r²SCAN run on GaPdBa4 (space group C2/c) finished: Ba 5d contribution to N(E_F) in states per eV per Ba atom = 0.53, Pd 4d contribution to N(E_F) in states per eV per Pd atom = 0.042, Ga 4s contribution to N(E_F) in states per eV per Ga atom = 0.014, Ga 4p contribution to N(E_F) in states per eV per Ga atom = 0.57
r²SCAN run on Cu4RhSc (space group F-43m) finished: interband part of Im ε(ω) at a photon energy of 0.5 eV = 82, interband part of Im ε(ω) at a photon energy of 0.75 eV = 34, interband part of Im ε(ω) at a photon energy of 1 eV = 29, interband part of Im ε(ω) at a photon energy of 1.25 eV = 41, interband part of Im ε(ω) at a photon energy of 1.5 eV = 48, interband part of Im ε(ω) at a photon energy of 2 eV = 21
r2SCAN+rVV10 shifted to the HSE06 gap run on Al2LiKCl8 (space group R-3) finished: static index of refraction (electronic only) = 1.66, high-frequency relative permittivity = 2.77, real refractive index (589 nm) = 1.68, long-wavelength Δn = 0.008, double refraction for 589 nm light = 0.008, Abbe number (ν_d) = 52
r²SCAN run on RuCo3La2As4 (space group P-4m2) finished: shear modulus G = 72.9 GPa, tensile modulus = 185 GPa, Poisson's ratio = 0.27, D_calc = 8.36 g/cm^3, bulk modulus of elasticity = 133 GPa, universal anisotropy index A^U = 0.13
r2SCAN+rVV10 run on In2Bi2Se5 (space group P-3m1) finished: small-sphere absorption in water over the 400–700 nm range = 9.4 μm²/μm³, small-sphere absorption in water over the 700–1350 nm range = 3.1 μm²/μm³
r2SCAN+rVV10 shifted to the HSE06 gap run on ZrMnBa2Se5 (space group Cmc21) finished: refractive index n along [100] at λ = 589 nm = 3.16, refractive index along the b axis at 589 nm = 3.19, refractive index along the c axis at 589 nm = 2.84
r²SCAN run on CaTiSi2O7 (space group C2) finished: CBM effective mass = 19.00 m_0
r2SCAN+rVV10 run on CeAgRbCl6 (space group P-31c) finished: zz component of the Cl electric-field-gradient tensor in its principal axis system = -4.26 ×10²¹ V/m², electric field gradient asymmetry η at the chlorine nucleus = 0.05, magnitude of the Cl quadrupole coupling constant = 8.42 MHz, highest nuclear quadrupole resonance frequency of chlorine = 4.21 MHz
HSE06 run on BaSr2OsO6(O2) (space group P2/m) finished: calculated electronic band gap = 1.16 eV
r²SCAN run on Sn3Pt12Ta (space group P4/mmm) finished: average Bader charge of Ta = 1.91 e, average Bader charge of Pt = -0.46 e, average Bader charge of Sn = 1.20 e
r²SCAN run on Ce6PuMg2 (space group C2/m) finished: Ce spin moment magnitude (with SOC) = 0.36 μ_B, total spin magnetic moment with spin-orbit coupling = 3.71 μB per formula unit
r2SCAN+U run on NiMgF4 (space group I41md) finished: bulk modulus B_0 = 114 GPa